{"compound": "epsilon-GaTe", "experimental value": "GaTe (monoclinic, C2/m): density 5.44 g/cm³", "method": "r²SCAN", "density [g cm⁻³]": 5.14, "signed distance to the hull of all other phases (positive above) [meV/atom]": -91, "cohesive energy per atom [eV atom⁻¹]": 2.99}
{"compound": "AuMgO2", "space_group": "Cmmm", "method": "r²SCAN", "density [g cm⁻³]": 8.79, "signed distance to the hull of all other phases (positive above) [meV/atom]": 68, "cohesive energy per atom [eV atom⁻¹]": 4.19, "total DOS at the Fermi energy [per eV per atom]": 0.12}
{"compound": "ZnMg2Se2S", "space_group": "Cmc21", "method": "r²SCAN+rVV10", "density [g cm⁻³]": 3.56, "signed distance to the hull of all other phases (positive above) [meV/atom]": 46, "cohesive energy per atom [eV atom⁻¹]": 3.59}
{"compound": "Hf4N3", "space_group": "C2/m", "method": "r²SCAN", "density [g cm⁻³]": 13.58, "signed distance to the hull of all other phases (positive above) [meV/atom]": 43, "cohesive energy per atom [eV atom⁻¹]": 7.34, "total DOS at the Fermi energy [per eV per atom]": 0.35}
{"compound": "Nb3HfC4", "space_group": "Pm-3m", "method": "r²SCAN", "density [g cm⁻³]": 9.10, "signed distance to the hull of all other phases (positive above) [meV/atom]": 12, "cohesive energy per atom [eV atom⁻¹]": 7.76, "total DOS at the Fermi energy [per eV per atom]": 0.31}
{"compound": "SrNa6Br8", "space_group": "Fm-3m", "method": "r²SCAN", "density [g cm⁻³]": 3.32, "signed distance to the hull of all other phases (positive above) [meV/atom]": 19, "cohesive energy per atom [eV atom⁻¹]": 3.17}
{"compound": "MgHfN2", "space_group": "R-3m", "method": "r²SCAN+rVV10", "density [g cm⁻³]": 8.60, "signed distance to the hull of all other phases (positive above) [meV/atom]": 13, "cohesive energy per atom [eV atom⁻¹]": 6.25}
{"compound": "NiBaS2", "space_group": "P4/nmm", "experimental value": "density 4.94 g/cm³ (tetragonal, single crystal, directly measured density)", "method": "optB86b-vdW", "density [g cm⁻³]": 5.09, "signed distance to the hull of all other phases (positive above) [meV/atom]": 9, "total DOS at the Fermi energy [per eV per atom]": 0.34}
{"compound": "Ac4AsTe3", "space_group": "Cmmm", "method": "r²SCAN+rVV10", "density [g cm⁻³]": 7.83, "signed distance to the hull of all other phases (positive above) [meV/atom]": 1, "cohesive energy per atom [eV atom⁻¹]": 5.03, "total DOS at the Fermi energy [per eV per atom]": 0.47}
{"compound": "pyrochlore Lu2Ge2O7", "space_group": "Fd-3m", "method": "r²SCAN+U", "density [g cm⁻³]": 8.53, "signed distance to the hull of all other phases (positive above) [meV/atom]": -41}
{"compound": "As2TeSe2", "space_group": "R3m", "method": "r²SCAN+rVV10", "density [g cm⁻³]": 5.84, "signed distance to the hull of all other phases (positive above) [meV/atom]": 21, "cohesive energy per atom [eV atom⁻¹]": 2.88}
{"compound": "RhNi3Si4", "space_group": "Pmn21", "method": "r²SCAN", "density [g cm⁻³]": 6.52, "signed distance to the hull of all other phases (positive above) [meV/atom]": -2, "cohesive energy per atom [eV atom⁻¹]": 5.33, "total DOS at the Fermi energy [per eV per atom]": 0.24}
{"compound": "Zr4HfC4", "space_group": "C2/m", "method": "r²SCAN", "density [g cm⁻³]": 7.55, "signed distance to the hull of all other phases (positive above) [meV/atom]": 6, "cohesive energy per atom [eV atom⁻¹]": 7.59, "total DOS at the Fermi energy [per eV per atom]": 0.25}
{"compound": "monoclinic Mo3Gd2O12", "experimental value": "Mo3Gd2O12 (phase not stated): density 4.58 g/cm³ (single crystal)", "method": "r²SCAN+U+rVV10", "density [g cm⁻³]": 5.74, "signed distance to the hull of all other phases (positive above) [meV/atom]": -29}
{"compound": "orthorhombic Nb2BaO6", "space_group": "C2221", "experimental value": "Nb2BaO6 (orthorhombic): density 5.44 g/cm³ (298 K)", "method": "r²SCAN", "density [g cm⁻³]": 5.61, "signed distance to the hull of all other phases (positive above) [meV/atom]": 7, "cohesive energy per atom [eV atom⁻¹]": 6.66}
{"compound": "Bi2InAu3", "space_group": "Cmcm", "method": "r²SCAN+rVV10", "density [g cm⁻³]": 12.85, "signed distance to the hull of all other phases (positive above) [meV/atom]": 3, "cohesive energy per atom [eV atom⁻¹]": 3.29, "total DOS at the Fermi energy [per eV per atom]": 0.33}